According to r2SCAN, S diffusion along the Σ11 (332)[1-10] symmetric tilt grain boundary in fcc Cu (remark: this method missed its lab check) has a segregation energy from its most stable site in bulk Cu (negative if bound) of -0.68 eV.